Simulation summary

At the TASK level, interstitial H near the interface of amorphous Al2O3 on bixbyite In2O3(001) (2.1 Å into the amorphous Al2O3 from interface 1, bonded to 1 O at charge +1, bonded to 1 Al at charge -1) (remark: one site in one model; one charge is only metastable; the same calculation in HSE06 missed its lab check) shows a transition level above valence band of bixbyite In2O3 (+1/-1) of 3.63 eV.